Computed values

## α-cristobalite silica, (0 0 1)-oriented surface, 5.2 Å thick film
HSE06@PBE results
electron affinity: 3.68 eV
measured: SiO2 (amorphous): electron affinity = 0.9 eV (300 K, approximate)